DFT results

Al3 Co2 Mg1 [P4/mmm] by DFT (PBEsol) => resistivity–mean free path product in the basal plane 13.01 10⁻¹⁶ Ω m², ρ0 × λ (∥ c) 9.014 10⁻¹⁶ Ω m², Hill-averaged Poisson ratio 0.347
C4F12P2 [P-1], at 0.5 GPa by PET-MAD-S 1.6+D3(BJ) (machine-learned potential) (remark: without LO-TO splitting) => ω_max(Γ) 1173 cm⁻¹
Al3 Cl4 O4 V1 [Fmm2] by r2SCAN+D3(BJ)-ATM => E_form -2.56 eV per atom
YLuPAsO8 [I-4m2] by SevenNet-0+D3(BJ) (machine-learned potential) => atomic volume 12.3 Å³/atom
Cd1 Pb2 Se3 [P-3m1] by SevenNet-l3i5 (machine-learned potential) => incompressibility 53 GPa
Rh2PtNiAl4 [R-3m], +1.5% shear strain between [1-100] and [0001] by HSE06 hybrid DFT => DOS near EF (about ±0.2 eV) 0.388 states/eV per atom, energy relative to the unstrained structure -1.195 meV atom⁻¹, shearing stress (τ) -1.847 GPa
Ag3 Li1 O2 [Amm2] by DFT-LDA (remark: doubtful: the cell and its end members may not have kept one structure) => formation energy referenced to the P42/mnm phases of Li2O and Ag2O -39.11 meV atom⁻¹
As1 Mg2 N3 [Cmc21] by DFT-LDA => incompressibility 145 GPa